First-principles data

Calculations on manganese iron gallium nitride (Mn2Fe5GaN8) (Cm) with DFT-r2SCAN yield a net spin moment of 0.2 μ_B/atom.

With r2SCANh, we obtain for thorium vanadium oxide (ThVO4) (I41/amd) a V/N of 15 Å3/atom.

With r2SCAN+rVV10, we obtain for bismuth manganese hafnium sulfide (Bi2MnHfS6) (P21/c) a calculated band gap of 1.1 eV.

Calculations on a (10-10)-oriented WNbAlMgN4 surface (P3m1) with DFT-r2SCAN (remark: may be polar) yield a surface energy of 2.3 J/m2.

With DFT-r2SCAN, we obtain for a (21-31)-oriented AlGa4Cu3V12N4 surface (R3) a surface energy of 2.6 J/m2.

With r2SCAN+rVV10, we obtain for gold iridium selenide (AuIrSe4) (P2/m) (no spin) a formation energy of -0.3 eV per atom.

Calculations on zinc manganese tin oxide (Zn2MnSnO6) (P-31c) with r2SCAN+U+rVV10 yield a max. atomic moment of 2.60 μB, a saturation magnetic polarisation Js of 0.00 T and an energy change from FM to the most stable non-FM ordering of -3 meV per magnetic atom.

With DFT-HSE06, we obtain for Be3SiO4 (C222) a calculated band gap of 2.8 eV.